Calculated properties

According to RPBE//r2SCAN+rVV10, the etch step *PH + HI(g) → I (on 1 P) + *PH-H (HI splitting its H-I bond) on InP(100)-(2×2), ending in P dimers with one H each (1.39 nm² cell) (remark: not checked against measurements; other bonds change too) has an energy change for the same dissociation on going from isolated reactants to the most stable product identified (whose bonding need not match the equation) of -0.90 eV.
At the LAK on r2SCAN geometries level, an O atom (bonded to 1 In, 1 Ga and 1 Zn; 2.97 Å from the defect) at an O vacancy (charge 0; the missing O was bonded to 2 In, 1 Ga and 1 Zn; nearest metals Ga at 1.6 Å, In at 1.7 Å, Zn at 2.1 Å, In at 2.5 Å and In at 3.5 Å) in amorphous mixed oxide of indium, gallium and zinc in the atomic proportions 2:3:1 (remark: such values missed their lab check; a learned potential made the glass) shows a ¹⁷O quadrupolar coupling constant C_Q of 4.56 MHz.
At the ωB97X-D3(BJ) level, gaseous IrF2(NH2)⁺ (doublet, cation of: amidodifluoroiridium) shows a Hirshfeld charge on Ir of 0.77 e, a Hirshfeld charge q(F) per atom of -0.07 e, a stockholder (Hirshfeld) charge on the amido ligand of 0.36 e, a Hirshfeld atomic spin population of iridium of 0.81, an integrated spin density on each F atom (Hirshfeld partitioning) of 0.13 and a Hirshfeld spin density on the amido ligand of -0.07.
At the r2SCAN-D4/SMD//B3LYP-D4 with no outer waters level, the aqueous equilibrium [Y(H2O)8]³⁺ + C5H7O2⁻ ⇌ [Y(C5H7O2)(H2O)6]²⁺ + 2 H2O (ligand, in any protonation state: acetylacetonate) (remark: the same calculation in ωB97M-V/SMD missed its lab check; the method's mean absolute error on like measurements is 8.8 log units) shows a base-10 logarithm of the binding constant K at 25 °C of 14.9.
According to a mean-field microkinetic model on rev-vdW-DF2 (worse than guessing on published processes), thermal-mode ALD Mo on Mo(110) (precursor: Mo(PF3)6, co-reactant: N2H4) (doses: 10 Pa for 2 s then 100 Pa for 10 s, with 5 s purges) (remark: this model missed its lab check; saturation is unsure, as dense layers rebuild the surface; no growth of Mo, with solid MoN favoured; that may be false, as this functional puts deposition too far uphill) has a net GPC (Mo, 200 °C) of 0.00 atoms/nm², a net GPC (Mo, 300 °C) of 0.00 atoms/nm² and a net GPC (Mo, 400 °C) of 0.00 atoms/nm².
At the HISS level, the O-site Cl dopant in amorphous InGaZnO (In/Ga/Zn = 5/1/6) (at an O site originally bonded to Zn at 1.91 Å, Zn at 1.93 Å, Zn at 1.94 Å, Zn at 1.98 Å, Fermi level at the conduction band minimum, against ½Cl2 and ½O2) (remark: a learned potential made the glass; not checked against measurements; one site in one model) shows an E^f (q = +1) of 2.22 eV and an E^f (q = -1) of 2.73 eV.
According to r2SCAN+rVV10, Ca-substituted wurtzite Al0.75Sc0.25N, 6.25% on cation sites, with 2.08% of N sites vacant to compensate (stress-free, one quasi-random Al33Sc12Ca3N47 cell) has a density of 3.311 g/cm3, an effective frequency of polar phonons polarized perpendicular to c of 581 cm⁻¹ and an effective IR-active phonon frequency for E ∥ c of 448 cm⁻¹.
According to ωB97M-V//ωB97X-D3(BJ), gaseous AlCl3(thf) (name: trichloro(tetrahydrofuran)aluminium) (remark: the ion is at best metastable) has an Al 3s contribution to the orbital occupied by the extra electron in the fragmented anion of 37 %, an Al 3p contribution to the orbital occupied by the extra electron in the fragmented anion of 32 %, a Cl 3p contribution to the orbital occupied by the extra electron in the fragmented anion of 24 %, a proportion of the fragmented anion's extra-electron orbital not accounted for by shells occupied in the isolated atoms of 6 % and an RMS orbital radius r_rms of the additional electron in the fragmented negative ion of 2.0 angstrom.
At the r2SCAN level, a gadolinium-on-magnesium substitution (Gd_Mg) in periclase (magnesia) (charge +1) shows an on-site IFC of Gd (isotropic) of 24.0 eV/Å².
According to RPBE//rev-vdW-DF2, SiHF3 on (131)-oriented C54 TiSi2 with a mixed Si/Ti terminating layer (crystal axes chosen so that a < b < c) (remark: the same calculation in rev-vdW-DF2 missed its lab check; some starts fell apart, so it may be short-lived) has a binding energy to the surface (negative if bound) of -0.47 eV and a formation energy E_f with respect to gaseous HF, SiH4 and H2 of -3.99 eV.
According to PBE0-D3(BJ), the gas-phase reaction SiH3(NSi2H6) → SiH(NSi2H6) + H2 (NSi2H6: disilylamido) has a size of the imaginary frequency along the reaction coordinate at the transition state of 1190 cm⁻¹, a shortest Si-H distance in the transition state (breaking bond) of 1.522 Å, a longest Si-H distance in the transition state (breaking bond) of 1.672 Å and a H-H distance of the forming bond at the TS of 1.165 angstrom.
According to PBE0-D3(BJ) on r2SCAN+rVV10 geometries, one N2 molecule in hydrogenated amorphous silicon carbon nitride (SiCN:H) with 39 at.% H (model composition Si36N22C28H54) (at one cell's lowest site, centred 2.75 Å from the nearest atom of the undisturbed glass, closest contact N to H 2.67 Å) (remark: not checked against measurements; the glass is a bond-switching model) has an E(host + dissolved gas) − E(host) − E(free gas) of -0.26 eV.
At the unimolecular rate theory on r2SCAN-D4//PBE0-D3(BJ) level, gaseous CH3C(CH2)NH2 (10 Pa in 100 Pa of N2) (remark: the same calculation in ωB97M-V missed its lab check on main-group rates; faster routes may be missing) shows a log10 of an upper bound on the total one-step unimolecular decomposition rate in s⁻¹ at 100 °C of -32.6, a log10 of an upper bound on the total one-step unimolecular decomposition rate in s⁻¹ at 200 °C of -22.1, a log10 of an upper bound on the total one-step unimolecular decomposition rate in s⁻¹ at 300 °C of -15.3, a log10 of an upper bound on the total one-step unimolecular decomposition rate in s⁻¹ at 400 °C of -10.5 and a lower bound on the temperature at which the total one-step unimolecular decomposition rate reaches 0.01 s⁻¹ of 700 °C.
At the r2SCAN+rVV10//rev-vdW-DF2 level, CH3C(CH3)NC(CH3)NC(CH2)CH2 on Cu(111) (remark: the same calculation in rev-vdW-DF2 missed its lab check) shows a formation energy E_f with respect to gaseous CH4, NH3 and H2 of 9.09 eV.
At the harmonic transition-state theory on optB88-vdW//rev-vdW-DF2 level, the loss of one I atom from adsorbed IrI3 to the Al/Ir-terminated IrAl(110) surface, leaving IrI2* and I* (remark: the same calculation in rev-vdW-DF2 missed its lab check on barriers) shows a log10 of the forward rate constant in s⁻¹ at 200 °C of 11.9, a log10 of the forward rate constant in s⁻¹ at 300 °C of 11.9, a log10 of the forward rate constant in s⁻¹ at 400 °C of 12.0 and a log10 of the reverse rate coefficient in s⁻¹ per surface site at 300 °C, for unit coverages of the reacting species of 8.5.
According to r2SCAN, Sn on Si's site next to interstitial H in diamond cubic Si in Fd-3m (net spin 1 μB at charge 0 and 0 μB at charge -1) (remark: one charge is never the lowest (negative U); such energies were too low in their lab check) has an Eem for electron capture at q = 0 (vertical, if radiative) of 0.31 eV, a Franck-Condon photoionization energy for electron release from charge -1 of 0.48 eV, a vertical emission energy for radiative capture of a hole by the defect in charge state -1 of 0.29 eV and an E_abs for hole photoemission to the valence band from q = 0 (vertical) of 0.47 eV.
According to HSE06, an indium monovacancy (V_In) in bixbyite indium sesquioxide (on the In site with 6 O neighbours at a mean 2.18 Å, net spin 1 μB at charge -2 and 0 μB at charge -3, in a metastable form at charge -2) (remark: one charge is never the lowest (negative U); such energies were too low in their lab check) has a Franck-Condon photoionization energy for electron release from charge -3 of 1.73 eV.
According to PBEsol on HSE06 geometries, an arsenic monovacancy (V_As) in ZB gallium(III) arsenide (charge +2, spin 1/2, about C3v symmetry, nucleus: Ga with 4 As at 2.45 to 2.49 Å, 3.84 Å from the atom with the most spin, mean of 6 alike) (remark: this charge is never the stable one) has a local spin population from Voronoi analysis of 0.007 electrons.
At the PBE0-D3(BJ)//ωB97X-D3(BJ) level, the gas-phase ion-pair formation e⁻ + TeBr → Te⁺ + Br⁻ + e⁻ (remark: not checked against measurements) shows a 0 K thermochemical limit for the reaction of 8.06 eV.
At the r2SCAN+rVV10 level, the H2/amorphous InGaZnO4 adsorption system with a bare substrate (coverage 0.86 per nm², intact) (remark: one small patch, and a learned potential made the glass) shows a surface preparation energy (distortion to the adsorption geometry) of 0.03 eV, an adsorbate distortion energy of 0.00 eV, an interaction energy of the deformed adsorbate and surface of -0.26 eV, a nonlocal dispersion component of E_ads of -0.05 eV, a ΔZPE_ads of 0.09 eV and a maximum adsorbate vibrational wavenumber (harmonic approximation) of 4180 cm⁻¹.
According to r2SCAN, B solute atom in the Σ9 (221)/[1-10] symmetric tilt GB of face-centred cubic Ir (most stable site, one solute atom per 0.89 nm²) has a smallest B-Ir spacing around the B solute of 2.09 angstrom, a Bader charge of the B solute of 0.34 e and an atomic volume of the B solute (Voronoi) of 10.7 Å³.
At the rev-vdW-DF2//r2SCAN+rVV10 level, the etch step *RuF3 + *F → RuF4(g) (the Ru is an adatom, and takes F from the terrace) on Ru(0001) with 1.0 F per nm² on its terrace (1.01 nm² cell) (remark: not checked against measurements; a structure isn't fully relaxed; the open-shell product is less sure) shows a ΔE_des of the gaseous product of 3.93 eV and a desorption energy of the gaseous product from its lowest adsorbed form found of 3.95 eV.
At the HISS level, chlorine interstitial defect in amorphous In-Ga-Zn oxide of metal composition In:Ga:Zn = 5:1:3 (at a site where it rests at charge -1 as a chloride ion, with Cl bonded to Zn at 2.54 Å, Zn at 2.54 Å, Zn at 2.62 Å, In at 2.93 Å, Fermi level at the conduction band minimum, against ½Cl2) (remark: a learned potential made the glass; not checked against measurements; one site in one model) shows an E^f (q = -1) of -1.39 eV.
At the HSE06 + transition-state theory with r2SCAN prefactors level, interstitial H2 in an amorphous In–Ga–Zn oxide with atomic ratio In:Ga:Zn = 3:1:2 (mean over sites beside voids) (remark: a learned potential made the glass; not checked against measurements) shows a log10 rate of the lowest-barrier H2 diffusion hop, in s⁻¹, charge state 0, T = 100 °C of -1.1, a log10 rate of the lowest-barrier H2 diffusion hop, in s⁻¹, charge state 0, T = 250 °C of 2.7 and a log10 rate of the lowest-barrier H2 diffusion hop, in s⁻¹, charge state 0, T = 400 °C of 4.8.
According to r2SCAN on HSE06 geometries, a copper-on-titanium substitution (Cu_Ti) in anatase titania in I4_1/amd (charge +2, spin 5/2, about Cs symmetry, nucleus: O with 3 Ti at 1.91 to 2.03 Å, 3.88 Å from the atom with the most spin, mean of 2 alike) (remark: a lower, rearranged state exists; in a test radical the isotropic part was over 25% off the all-electron value) has a ¹⁷O A_iso of -2.89 MHz and a ¹⁷O dipolar hyperfine coupling T (A∥ = a_iso + 2T) of -1.97 MHz.
According to PBEsol, a native aluminum interstitial (Al_i) in Al3V (vanadium trialuminide) in I4/mmm (D022 structure) (remark: not checked against measurements) has an E_f,eff (300 °C, stoichiometric composition) of 4.99 eV.
According to B3LYP-D4/C-PCM with 12 explicit outer waters, [Cr(C3H4N2)(H2O)5]³⁺(aq) (octahedral, quartet, ligand bound by 1 ring N, protonated at ring N; ligand, in any protonation state: pyrazole) has an average Cr–N bond distance to the ligand ring of 2.038 angstrom, a mean Cr–O(water) bond distance of 1.997 angstrom, a hydrogen-bond number NHB (donor: solute, acceptor: outer waters) of 10 and a hydrogen-bond number NHB (donor: outer waters, acceptor: solute) of 1.
According to RPBE//rev-vdW-DF2, Pt(CH2CHCH) on Pt(111) (remark: the same calculation in rev-vdW-DF2 missed its lab check) has a formation energy relative to Pt(s), CH4(g) and H2(g) of 4.25 eV.
At the CCSD(T)//PBE0-D3(BJ) level, the gas-phase reaction CH3CH(CH3)CHC(CH3)CH3 → CH3C(CH3)CHC(CH3)CH3 + H (remark: not checked against measurements) shows a reaction enthalpy at 298 K of 359.1 kJ/mol.
According to transition-state theory on HSE06-D3(BJ)//r2SCAN+rVV10, the reaction [C2H3O2]* + MoOCl4 → Cl* + [C2H3O2]MoOCl3* at a full inhibitor layer of acetic acid (bound by AcOH + OH* → C2H3O2* + H2O; 5.4 per nm²) on amorphous Al2O3 with 7.2 OH per nm² (1.11 nm² cell, gas at 10 Pa) (remark: not checked against measurements; an unconfirmed saddle; one patch of a glass that a learned potential made; other bonds change too; the product can fall back, so it assumes a further step that takes 1 s; the reference layer relaxed to a lower form; the slab has a lower form; with estimated vibrations) has a log10 of the net rate per site in s⁻¹ at 250 °C, for this reaction in the absence of competing ones of -18.3, a log10 of the net rate per site in s⁻¹ at 400 °C, for this reaction in the absence of competing ones of -17.3 and a log10 of the net rate per site in s⁻¹ at 550 °C, for this reaction in the absence of competing ones of -16.6.
At the rev-vdW-DF2//r2SCAN+rVV10 level, the reaction Mo(CO)6 → Mo(CO)5* + CO on a-Si3N4 surface bearing 4.3 NH2 groups and 4.3 NH groups per nm² (1.16 nm² cell) (remark: r2SCAN+rVV10 missed its lab check on barriers; its edge-sharing tetrahedra may be unusually reactive; one patch of a glass that a learned potential made; the slab has a lower form) shows an ETS − EIS, with the adsorbed state as initial state (IS) of 1.07 eV and a ΔE‡ relative to the separated reactants of 0.66 eV.
At the r2SCAN level, a chromium-on-gallium substitution (Cr_Ga) in β-gallia in C2/m (on the Ga site with 4 O neighbours at a mean 1.84 Å, net spin 0 μB at charge +3 and 1 μB at charge +2) (remark: a lower electronic state was found; one charge would lose its carrier to a band; such values missed their lab check) shows a Franck–Condon shift dFC in charge state +3, from the geometry of charge state +2 of 0.89 eV, a Huang–Rhys factor in charge state +3, starting from the geometry of charge state +2 of 20, a 1D effective phonon energy ħΩ, charge +3, +3/+2 CCD of 37 meV, a Franck–Condon shift dFC in charge state +2, from the geometry of charge state +3 of 1.02 eV, a Huang–Rhys factor in charge state +2, starting from the geometry of charge state +3 of 22 and a 1D effective phonon energy ħΩ, charge +2, +3/+2 CCD of 39 meV.